When tetragonal LaIr2GaGe in P4/nmm, tetragonal is calculated with PBEsol, the V/N is 18.4 Å3/atom.

When substitutional W on the Zr site (WZr) in tetragonal ordered Hf0.5Zr0.5Ir3 in P4/mmm, tetragonal (1 out of 4) is calculated with HSE06 (remark: doubtful: it includes the strain energy of another functional's geometry), the energy of substitution is 1.25 eV.

We ran r²SCAN+rVV10 on S substituting for O (site 6 of 6) in Pb2HfTiO6 in P-1 (1 in 24) and found that its calculated width of the largest electronic gap close to E_F is 2.951 eV and its calculated HOMO-LUMO gap is 2.951 eV.

We ran r2SCAN on tetragonal Sr3Ta2O7 in I4/mmm, tetragonal and found that its cell length a is 4.012 Å and its unit-cell parameter c is 20.78 Å.

When MgCoNi2N in P4/mmm is calculated with LDA, the density of electronic states g(E) within roughly 0.4 eV on either side of the Fermi level is 0.738 states/eV per atom, the spin polarization P close to the Fermi level is -15.03 % and the maximum local spin moment is 0.934 Bohr magnetons.

We ran LDA+SOC on the (10-11) surface of Mg4Pt2Ag in R-3m (11.5 Å film) and found that its surface energy γ is 1.42 J m⁻².

When the (110) surface of PtNiGa in C2/m (10.2 Å film) is calculated with MACE-MPA-0 (machine-learned potential), the surface energy γ is 1.60 J m⁻².

When the (010) facet of monoclinic Sc6GeS5 in C2/m, monoclinic (5.5 Å slab) is calculated with PBEsol (remark: doubtful), the electron work function is 2.92 eV.

When substitutional Al on the Nb site (AlNb) (7-fold site) in tetragonal Nb5Te4 in I4/m, tetragonal (6.67% Al substitution) is calculated with HSE06 (remark: doubtful: the cells may differ in a second way, such as a distortion that only some of them made, so their differences needn't come from the stated change), the density of electronic states g(E) within roughly 0.4 eV on either side of the Fermi level is 0.352 states/eV per atom.

When orthorhombic HfZr2Fe in Cmc21, orthorhombic is calculated with r2SCAN, the volumetric mass density is 8.811 g/cc, the mean nearest-neighbour (NN) spacing is 2.567 Å, the cell length a is 3.251 Å, the unit-cell edge length b is 10.91 Å, the unit-cell parameter c is 8.856 Å and the mean bond length at the Zr site for 2-fold coordination is 2.585 Å.

We ran PBEsol on the (101) facet of tetragonal RuCo4Si5 in P4/mmm, tetragonal (11.1 Å slab) and found that its mean nearest-neighbour (NN) spacing is 2.311 Å, its geometric slab thickness excluding atomic radii is 10.71 Å and its shortest nearest-neighbor distance is 2.236 Å.

When monoclinic ordered MoSe0.75Te1.25 in Pm, monoclinic is calculated with LDA (remark: doubtful: it includes the strain energy of another functional's geometry), the heat of formation is -0.39 eV per atom.

We ran PET-OMat-S (machine-learned potential) on orthorhombic Cu3Ag2Al4 in Imm2, orthorhombic and found that its V/N is 14.7 Å3/atom.

When cubic PdIn in Pm-3m, cubic is calculated with SG4, the density of electronic states g(E) within roughly 0.4 eV on either side of the Fermi level is 0.341 states/eV per atom.

When cubic BaBi3 in Pm-3m, cubic is calculated with r²SCAN+rVV10 (remark: doubtful), the avg. Fermi velocity v_F is 7.162 10⁵ m/s.

We ran HSE06 on Re substituting for W (next to 3 Mo, 2 Nb and 3 W) in Nb2W5Mo5 in C2/m (20% Re) and found that its density of electronic states g(E) within roughly 0.4 eV on either side of the Fermi level is 0.364 states/eV per atom.

We ran PBEsol on the (110) surface of TiW in Cmme (7.7 Å film) and found that its density of electronic states g(E) within roughly 0.2 eV on either side of the Fermi level is 1.285 states/eV per atom.

When monoclinic ordered Zn0.5Cd0.5O2 in P21/c, monoclinic is calculated with MACE-MPA-0 (machine-learned potential), the transverse sound velocity v_t of the polycrystalline aggregate is 2.633 km/s and the Debye temperature from elastic wave velocities is 390.3 K.

We ran HSE06 on tetragonal MgLaPd2Zn in I-4m2, tetragonal and found that its calculated E_g is 0.00 eV.

When the (001) surface of monoclinic NaSbS2 in C2/c (11.3 Å film) is calculated with HSEsol, the E_vac − E_VBM is 5.22 eV.

We ran r2SCAN on the (010) surface of InAl2N3 in Cc (4.9 Å film) and found that its surface energy γ is 2.12 J m⁻².

When orthorhombic ordered AgCl0.5Br0.5 in Fmm2, orthorhombic is calculated with HSE06, the heat of formation is -0.56 eV per atom.

When a film, in (110) orientation, of CoPt2Cu (thickness: approx. 8 Å) is calculated with PBEsol, the electron work function is 5.22 eV.

We ran PBEsol on a neutral Sc vacancy defect (VSc) (site 2 of 2) in monoclinic YSc3Al2N6 in P2/m, monoclinic (pure-element reservoirs, 24-atom supercell) (remark: doubtful: a reported test of magnetic order or of stability may not show what is said of it) and found that its defect formation enthalpy ΔH_f is 8.31 eV.